First-principles data

| crystal | case | functional | remark | result |
|---|---|---|---|---|
| hydroxylated α-cristobalite SiO2(101) with 4.9 single silanols per nm² | reaction O-Mg(EtCp)* + O3 → O-Mg(EtCpO3)* (oxidant's insertion; following O-H* + Mg(EtCp)2 → O-Mg(EtCp)* + EtCpH; the grafted Mg is bonded to one O and one OH of the surface), 1.63 nm² surface cell | transition-state theory on HSE06-D3(BJ)//r²SCAN+rVV10 | not checked against measurements; one determinant describes ozone poorly | log10 of the rate constant of crossing the barrier in s⁻¹ (from the adsorbed state, 300 °C) 7.6; log10 of the rate constant of crossing the barrier in s⁻¹ (from the adsorbed state, 400 °C) 8.2 |
| bare Ge(001)-2×1 surface | reaction P (second layer) + Ge (top layer) → P (top layer) + Ge (second layer) (direct exchange between the top two layers; the two bonded atoms swap places directly, with no adatom or vacancy to help), 2.56 nm² surface cell | transition-state theory on r²SCAN+rVV10 | not checked against measurements; its electronic state is in doubt; the reference surface relaxed to a lower form | log10 of the rate constant of crossing the barrier in s⁻¹ (300 °C) -0.1; log10 of the rate constant of crossing the barrier in s⁻¹ (400 °C) 2.0; log10 of the rate constant of crossing the barrier in s⁻¹ (500 °C) 3.4 |